Computed values

CaSrNF in R3m, +1% biaxial strain in the (0001) plane / GGA-PBEsol / static ε_r 22.4